Simulation summary

Compound & System & Theory & Remark & Magnetic moment of the Ti solute [μB] \\
\hline
titanium on the Al sublattice at the Σ5 (210)[001] symmetric tilt grain boundary in L1₂-ordered Al3Sc & areal solute density 2.68 atoms/nm² & DFT-PBEsol & the functionals differ on the solute's moment & 0.43 \\